Computed values

[GGA-PBE] monoclinic ordered NiGe0.5Si0.5 (space group P21), -0.5% biaxial strain in the (001) plane: D(E) averaged from about 0.2 eV below to about 0.2 eV above EF = 0.362 states/eV per atom
[GGA-PBEsol] HgSbSeS2, sheet, +3.2% biaxial strain in its plane: VBM depth below vacuum = 6.03 eV
[SevenNet-0 (machine-learned potential)] tetragonal Pb2HfTiO6 (space group P4/mmm), at 4.5 GPa: volume per atom = 13.2 Å3/atom
[GGA-PBE] cubic HfNiGe (space group F-43m), +2% biaxial strain in the (001) plane, other dimensions held: strain-induced change in total energy = 13.20 meV atom⁻¹, average of the two in-plane principal stresses (tension taken as positive) = 6.144 GPa
[GGA-PBE] MnNi2Si (space group Fm-3m): volume per atom = 11.6 Å3/atom
[GGA-PBE] hexagonal LaI3 (space group P63/m): lowest q = 0 optical phonon frequency ν_opt (minus sign if imaginary) = 41.25 cm^-1
[GGA-PBE] Ge4C (space group C2/m): E_f = 0.37 eV/atom
[SevenNet-0 (machine-learned potential)] cubic Ba2BiSbO6 (space group Fm-3m), +1% uniaxial strain along [111]: strain-induced change in total energy = 0.598 meV atom⁻¹, uniaxial stress (tension positive) = 1.168 GPa
[GFN1-xTB (tight binding)] monoclinic Ga6Al2NP7 (space group Pm), +0.8% biaxial strain in the (100) plane: strain-induced change in total energy = 1.165 meV atom⁻¹, average of the two in-plane principal stresses (tension taken as positive) = 1.094 GPa
[PET-MAD-S 1.6 (machine-learned potential)] monoclinic Hf2ZrTiN4 (space group Cm): E_f = -1.94 eV/atom
[LDA] tetragonal Zn3S2Se (space group I-4m2), -0.5% biaxial strain in the (001) plane: effective mass of electrons = 0.14 m_0
[LAK] orthorhombic InGaAlSb3 (space group Imm2) (remark: doubtful: it includes the strain energy of another functional's geometry): E_f = -0.25 eV/atom